formula  space group  method  result
Y2IrPtAl4  Amm2  r2SCAN  Y 4d contribution to N(E<sub>F</sub>) in states per eV per Y atom 0.83; Ir 5d contribution to N(E<sub>F</sub>) in states per eV per Ir atom 0.39; Pt 5d contribution to N(E<sub>F</sub>) in states per eV per Pt atom 0.18; Al 3p contribution to N(E<sub>F</sub>) in states per eV per Al atom 0.39
orthorhombic InCu<sub>2</sub>S<sub>3</sub>  Fdd2  r2SCAN  Cu 3d contribution to N(E<sub>F</sub>) in states per eV per Cu atom 0.60; In 5s contribution to N(E<sub>F</sub>) in states per eV per In atom 0.011; In 5p contribution to N(E<sub>F</sub>) in states per eV per In atom 0.039; S 3p contribution to N(E<sub>F</sub>) in states per eV per S atom 0.45